{"compound": "La2CuN2", "space_group": "I4/mmm", "method": "DFT-r2SCAN", "lightness in the CIE L*a*b* color space": 55, "CIE 1976 a* coordinate": 3, "CIE 1976 b* coordinate": 1, "colour coordinate C* (CIELAB)": 3}
{"compound": "ordered Rb0.5Na0.5Hg2", "space_group": "P6/mmm", "method": "DFT-r2SCAN", "lightness in the CIE L*a*b* color space": 71, "CIE 1976 a* coordinate": 12, "CIE 1976 b* coordinate": 4, "colour coordinate C* (CIELAB)": 12}